Simulation summary

We ran DD-PBE0 on HSE06 geometries on a N vacancy in wurtzite aluminum nitride (space group P6$_3$mc) (charge +2, spin 1/2, about C3v symmetry, nucleus: Al with 4 N at 1.86 to 1.93 Å, 5.1 Å from the atom with the most spin, mean of 3 alike) (remark: the isotropic part lacks core polarization) and found that its isotropic ²⁷Al hyperfine coupling a is 2.90 MHz and its axial ²⁷Al hyperfine coupling b (A∥ = a + 2b) is 0.43 MHz.